Computed values

Q: What does DD-PBE0 on HSE06 geometries give for vanadium (V, which isn't a vacancy) on La's site in hexagonal La2O3 (P-3m1) (charge 0, spin 1, about C3v symmetry)?
A: The total net spin on lanthanum atoms is 0.01 electrons, the total net spin on oxygen atoms is 0.13 electrons and the total net spin on vanadium atoms is 1.86 electrons.